Computed values

| Formula | System | Theory | Remark | Standard free energy change ΔG° at 25 °C [kJ/mol] |
|---|---|---|---|---|
| the aqueous conversion of [Hf(C4H3O6)(OH)2(H2O)]⁻ (distorted octahedral, singlet, ligand bound by 1 alcohol O and 2 carboxyl O, protonated at alcohol O) to [Hf(C4H3O6)(OH)2(H2O)2]⁻ (pentagonal bipyramidal, singlet, ligand bound by 1 alcohol O and 2 carboxyl O, protonated at alcohol O) | balanced by liquid water; ligand, in any protonation state: L-tartrate | ωB97M-V/SMD//B3LYP-D4 with no outer waters | not checked against measurements | 9.8 |
| the aqueous conversion of [AsO2(HO2)2(OH)]²⁻ (trigonal bipyramidal, singlet, ligand bound by 2 O, protonated at O ×2) to [AsO2(HO2)(O2)]²⁻ (tetrahedral, singlet, ligand bound by 2 O, protonated at O) | balanced by liquid water; ligand, in any protonation state: peroxide | PBE0-D3(BJ)/SMD//B3LYP-D4 with no outer waters | not checked against measurements | 0.2 |
| aqueous conversion of [In(C4H3O4)(OH)(H2O)4]⁺ (octahedral, singlet, ligand bound by 1 carboxyl O, protonated at carboxyl O) to [In(C4H3O4)(OH)(H2O)5]⁺ (pentagonal bipyramidal, singlet, ligand bound by 1 carboxyl O, protonated at carboxyl O) | balanced by liquid water; ligand, in any protonation state: maleate | ωB97M-V/SMD//B3LYP-D4 with 12 explicit outer waters and a learned potential's vibrations | not checked against measurements; unsure by about 10 kJ/mol | 26.0 |
| the aqueous conversion of [Co(C2H3O2)(H2O)5]⁺ (octahedral, quartet, ligand bound by 1 carboxyl O) to [Co(C2H3O2)(H2O)4]⁺ (octahedral, quartet, ligand bound by 2 carboxyl O) | balanced by liquid water; ligand, in any protonation state: acetate | ωB97M-V/SMD//B3LYP-D4 with no outer waters | not checked against measurements | -0.3 |